DFT results

tetragonal Mg24Zn7CrTe32 (P-42m) / r2SCAN+rVV10 / shear modulus 14 GPa / E 38 GPa
Ga4SnBi2Te (I-42m) / r2SCAN+rVV10 / B0 45 GPa
cubic NiGa2 (Fm-3m) / DFT-r2SCAN / cell volume per atom 14.8 A^3/atom
hexagonal Na3Sc2Pb3 (P63/mcm) / DFT-r2SCAN / ρ 5.88 g/cc / E_hull (compound itself excluded from the hull) 24 meV per atom / cohesive energy 2.84 eV per atom / D(EF) 0.47 per eV per atom
tetragonal KMgAs (P4/nmm) / DFT-HSE06 / computed min. direct gap 2.07 eV / computed fundamental gap including spin–orbit effects 1.94 eV
orthorhombic Hf3HgN (Cmcm), neutral point defect V_N / DFT-r2SCAN / total magnetic moment change ΔM upon vacancy formation 0.00 μ_B
Ba2ZnAs2 (Ibam) / DFT-r2SCAN / ρ 5.29 g/cc / E_hull (compound itself excluded from the hull) -64 meV per atom / cohesive energy 3.42 eV per atom
NaGaO2 (Pna21), (010) surface, atoms: as cut / r2SCAN+rVV10 / E_vac − E_VBM (semilocal DFT) 6.73 eV / electron affinity (semilocal DFT) 3.21 eV
YAsS (Pnma) / r2SCAN+rVV10 / shear modulus 62 GPa / E 152 GPa
tetragonal Zr3Ge (P42/n), (101) facet / r2SCAN+rVV10 / γ_surf 2.03 J m⁻²
ScO (Pmmn) / DFT-PBEsol / B0 132 GPa
orthorhombic LaSb3O9 (Cmcm) / DFT-HSE06 / HSE06 conduction-band complexity factor 1 / smallest principal electron effective mass (HSE06) 0.34 m_e / effective mass m* of electrons along the axis of largest mass from the HSE06 hybrid functional 0.39 m_e / HSE06 minimum direct CB1–CB2 splitting near the CBM 1.14 eV / assured Nv*K* for electrons (HSE06) 1 / assured DOS mass md* for electrons from HSE06 0.36 m_e
monoclinic LaIrO4 (P21/c) / DFT-r2SCAN / heat of formation -2.01 eV per atom
cubic lanthanum aluminum oxide (Pm-3m) / DFT-HSE06 / HSE06 conduction-band complexity factor 2 / smallest principal electron effective mass (HSE06) 0.47 m_e / effective mass m* of electrons along the axis of largest mass from the HSE06 hybrid functional 0.47 m_e / HSE06 minimum direct CB1–CB2 splitting near the CBM 0.00 eV / assured Nv*K* for electrons (HSE06) 2 / assured DOS mass md* for electrons from HSE06 0.73 m_e
Bi2O2Te (I4/mmm) / DFT-HSE06 / computed energy gap 0.30 eV
FeB2 (Pnma) / DFT-r2SCAN / elongation of the equilibrium crystal shape 1.09 / ECS flatness 1.16 / percentage area of the main crystallographic form in the equilibrium habit 22 % / area-averaged γ of the equilibrium crystal shape (ECS) 3.03 J m⁻² / energy of formation for a particle 5 nanometres in size 0.032 eV per atom / sphericity of the equilibrium crystal shape 0.947